We ran r²SCAN+rVV10 on a C atom (bonded to H, 2 C and Hf; one of 5 alike) of intact adsorbed HfCp(NMe2)3 on pristine am-InGaZnO4 surface (surface coverage 0.86 nm⁻²) (remark: one small patch, and a learned potential made the glass) and found that its r(C-H) is 1.08 angstrom, its r(C-C) is 1.41 angstrom, its r(C-Hf) is 2.53 angstrom and its vertical offset Δz from the highest non-H atom of the pre-adsorption surface is 2.7 angstrom.
When an isolated K⁰–Zr⁰ atom pair (spin-polarized (unrestricted), lowest state found) is calculated with scalar-relativistic r²SCAN, the net unpaired electron count at an internuclear distance of 2.2 Å is 3, the net unpaired electron count at an internuclear distance of 2.4 Å is 3, the net unpaired electron count at an internuclear distance of 2.6 Å is 3 and the net unpaired electron count at an internuclear distance of 2.8 Å is 3.